Calculated properties

Ho2O3 in P-3m1 / HISS (remark: not the ground state) / computed band gap: 6.23 eV [expt.: Ho2O3 (Ia-3): band gap = 5.42 eV]
ordered Cd0.4Zn0.6Se in R3m, No. 160, (11-20) face, 6.1 Å film / HSE06 / computed smallest direct gap: 2.614 eV
Ti3Co2Cu in P-3m1, (11-20) surface, 8.4 Å film / r2SCAN (remark: doubtful) / surface energy: 2.10 J/m²
zircon-type ScVO4 in I41/amd, W substituting for V, 1 in 6 / r2SCAN (remark: doubtful) / substitution energy: 2.43 eV